Computed values

Mn4BBi2 (I4/mcm) was studied in r2SCAN, with faces that a learned potential relaxed and DFT didn't, where its formation energy of a 5 nm particle, from slabs that a learned potential relaxed and DFT didn't equals 0.123 eV per atom.
Within PBEsol, with faces that a learned potential relaxed and DFT didn't, LaDyO3 (Pnma, orthorhombic) is found to have a formation energy of a 5 nm particle, from slabs that a learned potential relaxed and DFT didn't of -3.382 eV per atom.
Within r2SCAN+U, with faces that a learned potential relaxed and DFT didn't, CaNiSi2O6 clinopyroxene is found to have a formation energy of a 5 nm particle, from slabs that a learned potential relaxed and DFT didn't of -2.770 eV per atom.
KGaS2 (I-42d) (face: (0 0 1)) was studied in r2SCAN+rVV10, with faces that a learned potential relaxed and DFT didn't, where its formation energy of a 5 nm particle, from slabs that a learned potential relaxed and DFT didn't equals -1.093 eV per atom.
Within r2SCAN+rVV10, with faces that a learned potential relaxed and DFT didn't, K2Zn3Bi3 (P63/mcm, hexagonal) (face: (0 0 1)) is found to have a formation energy of a 5 nm particle, from slabs that a learned potential relaxed and DFT didn't of -0.020 eV per atom.
Within r2SCAN+rVV10, with faces that a learned potential relaxed and DFT didn't, YBe2 (P6/mmm, hexagonal) (face: (0 0 1)) is found to have a formation energy of a 5 nm particle, from slabs that a learned potential relaxed and DFT didn't of 0.225 eV per atom.
Ti4Ge4Sb3Te (P4/nmm) was studied in r2SCAN+rVV10, with faces that a learned potential relaxed and DFT didn't, where its formation energy of a 5 nm particle, from slabs that a learned potential relaxed and DFT didn't equals -0.379 eV per atom.
KTa3InSb4 (P6/mmm) was studied in r2SCAN, with faces that a learned potential relaxed and DFT didn't, where its formation energy of a 5 nm particle, from slabs that a learned potential relaxed and DFT didn't equals -0.073 eV per atom.
Within r2SCAN+U+rVV10, with faces that a learned potential relaxed and DFT didn't, SnMoO4 (P213, cubic) is found to have a formation energy of a 5 nm particle, from slabs that a learned potential relaxed and DFT didn't of -1.736 eV per atom.
CsCuHfTeS2 (Cmcm, orthorhombic) was studied in r2SCAN+rVV10, with faces that a learned potential relaxed and DFT didn't, where its formation energy of a 5 nm particle, from slabs that a learned potential relaxed and DFT didn't equals -1.174 eV per atom.
Co2Ni2N (Pmma, orthorhombic) was studied in r2SCAN, with faces that a learned potential relaxed and DFT didn't, where its formation energy of a 5 nm particle, from slabs that a learned potential relaxed and DFT didn't equals 0.227 eV per atom.
Within r2SCAN, with faces that a learned potential relaxed and DFT didn't, FeC3 (Immm, orthorhombic) is found to have a formation energy of a 5 nm particle, from slabs that a learned potential relaxed and DFT didn't of 0.361 eV per atom.
Within r2SCAN, with faces that a learned potential relaxed and DFT didn't, Fe4AlSb2 (I4/mcm) is found to have a formation energy of a 5 nm particle, from slabs that a learned potential relaxed and DFT didn't of 0.298 eV per atom.
GaTi36O18 (P3m1, trigonal) was studied in r2SCAN, with faces that a learned potential relaxed and DFT didn't, where its formation energy of a 5 nm particle, from slabs that a learned potential relaxed and DFT didn't equals -1.766 eV per atom.
Within r2SCAN, with faces that a learned potential relaxed and DFT didn't, Ti6C5 (C2/m, monoclinic) is found to have a formation energy of a 5 nm particle, from slabs that a learned potential relaxed and DFT didn't of -0.748 eV per atom.
Within r2SCAN, with faces that a learned potential relaxed and DFT didn't, BaMo3(OH)S3 (P21/m, monoclinic) is found to have a formation energy of a 5 nm particle, from slabs that a learned potential relaxed and DFT didn't of -1.189 eV per atom.
MoFe4Sb4 (I4/m, tetragonal) was studied in r2SCAN, with faces that a learned potential relaxed and DFT didn't, where its formation energy of a 5 nm particle, from slabs that a learned potential relaxed and DFT didn't equals 0.235 eV per atom.
Cs4Co2W2N7 (P-1, triclinic) was studied in r2SCAN, with faces that a learned potential relaxed and DFT didn't, where its formation energy of a 5 nm particle, from slabs that a learned potential relaxed and DFT didn't equals -0.320 eV per atom.
RbAl3SnAs4 (P3m1, trigonal) was studied in r2SCAN+rVV10, with faces that a learned potential relaxed and DFT didn't, where its formation energy of a 5 nm particle, from slabs that a learned potential relaxed and DFT didn't equals -0.371 eV per atom.
Sc6Sn2B (Fm-3m, cubic) (face: (1 0 0)) was studied in r2SCAN, with faces that a learned potential relaxed and DFT didn't, where its formation energy of a 5 nm particle, from slabs that a learned potential relaxed and DFT didn't equals -0.366 eV per atom.
Hf2Ta5Ge2C6 (P-3m1, trigonal) (face: (1 0 5)) was studied in r2SCAN+rVV10, with faces that a learned potential relaxed and DFT didn't, where its formation energy of a 5 nm particle, from slabs that a learned potential relaxed and DFT didn't equals -0.529 eV per atom.
Pr4Ru3Rh12Hg9B8 (P-62m, hexagonal) was studied in r2SCAN, with faces that a learned potential relaxed and DFT didn't, where its formation energy of a 5 nm particle, from slabs that a learned potential relaxed and DFT didn't equals -0.293 eV per atom.
Ti4V5 (I4/mmm, tetragonal) (face: (0 0 1)) was studied in PBEsol, with faces that a learned potential relaxed and DFT didn't, where its formation energy of a 5 nm particle, from slabs that a learned potential relaxed and DFT didn't equals 0.416 eV per atom.
Within PBEsol, with faces that a learned potential relaxed and DFT didn't, Ti5CuSb3 (P63/mcm, hexagonal) (face: (0 0 1)) is found to have a formation energy of a 5 nm particle, from slabs that a learned potential relaxed and DFT didn't of -0.345 eV per atom.
Within r2SCAN+rVV10, with faces that a learned potential relaxed and DFT didn't, Hg9Te (R3m, rhombohedral) is found to have a formation energy of a 5 nm particle, from slabs that a learned potential relaxed and DFT didn't of 0.098 eV per atom.
CaLaAsTe (P4/mmm, tetragonal) (face: (0 0 1)) was studied in r2SCAN+rVV10, with faces that a learned potential relaxed and DFT didn't, where its formation energy of a 5 nm particle, from slabs that a learned potential relaxed and DFT didn't equals -1.641 eV per atom.
NaGdRu3Si3 (P4/nmm) was studied in r2SCAN, with faces that a learned potential relaxed and DFT didn't, where its formation energy of a 5 nm particle, from slabs that a learned potential relaxed and DFT didn't equals -0.558 eV per atom.
SnO (P213, cubic) was studied in r2SCAN, with faces that a learned potential relaxed and DFT didn't, where its formation energy of a 5 nm particle, from slabs that a learned potential relaxed and DFT didn't equals -1.174 eV per atom.
Within r2SCAN, with faces that a learned potential relaxed and DFT didn't, ScC8 (P6/mmm, hexagonal) is found to have a formation energy of a 5 nm particle, from slabs that a learned potential relaxed and DFT didn't of 0.118 eV per atom.
Within r2SCAN, with faces that a learned potential relaxed and DFT didn't, NaZnSiO2(BO3) (I4) is found to have a formation energy of a 5 nm particle, from slabs that a learned potential relaxed and DFT didn't of -2.257 eV per atom.
CsFeO2 (P213, cubic) was studied in PBEsol, with faces that a learned potential relaxed and DFT didn't, where its formation energy of a 5 nm particle, from slabs that a learned potential relaxed and DFT didn't equals -1.406 eV per atom.
Within r2SCAN, with faces that a learned potential relaxed and DFT didn't, V12O19 (P2) is found to have a formation energy of a 5 nm particle, from slabs that a learned potential relaxed and DFT didn't of -2.470 eV per atom.